Calculations on a (100) film of Co3Ga (about 7 Å thick) with hybrid DFT (HSE06) yield a calculated E_gap of 0.00 eV. Calculations on CoNbP (#62) with hybrid DFT (HSE06) yield a calculated E_gap of 0.00 eV. Calculations on CuPd₇P₂ (100) (#139) (5.8-Å-thick slab) with hybrid DFT (HSE06) yield a calculated E_gap of 0.00 eV. With DFT (r2SCAN), we obtain for Rh₃LiNa₂S₆ (#148) a calculated E_gap of 1.22 eV. With r2SCANh, we obtain for SrScAgSe3 (Cmcm) a calculated E_gap of 1.82 eV. Calculations on VTaO₅ (100) (#85) (6.8-Å-thick slab) with hybrid DFT (HSE06) yield a calculated E_gap of 3.91 eV. With HSE12, we obtain for NiCoLaP₂ (100) (#119) (7.6-Å-thick slab) a calculated E_gap of 0.00 eV. Calculations on MoBa₃O₆ (#148) with hybrid DFT (HSE06) yield a calculated E_gap of 3.70 eV. Measurements on bulk PdSeS (PdS2 type) find a band gap of 0.65 eV. Calculations on a free-standing 2D crystal of PdSeS (#156) (5 layers thick) with HSE06+D3(BJ) yield a calculated E_gap of 0.00 eV. With vdW-DF, we obtain for ScPt2Zn (P4/mmm) a calculated E_gap of 0.00 eV. Calculations on SnZnCo (100) (#40) (10.3-Å-thick slab) with hybrid DFT (HSE06) yield a calculated E_gap of 0.00 eV. Calculations on AuPd₃Cr (001) (#15) (4.5-Å-thick slab) with hybrid DFT (HSE06) (remark: not the ground state) yield a calculated E_gap of 0.00 eV. With HISS, we obtain for Nb₂YB₆ (#191) a calculated E_gap of 0.00 eV. Calculations on a sheet of Cu2MoSe4 (I-42m) (2 layers) with hybrid DFT (HSE06) yield a calculated E_gap of 1.67 eV. With DFT-LDA, we obtain for Si₂As₂O (#36) a calculated E_gap of 0.91 eV. Calculations on a (100)-oriented film of CoMnBaP₂ (approximately 8 Å thick, with Ti on the outermost Mn sites) with PBEsol+DMFT yield a calculated E_gap of 0.00 eV.